Simulation summary

1. CsK4GeO3(NH)(NH2) (P1), gap: HSE06, wavelength: 589, thickness: 500: r2SCAN theoretical Kane energy parameter of the lowest vertical band-to-band transition 0.43 eV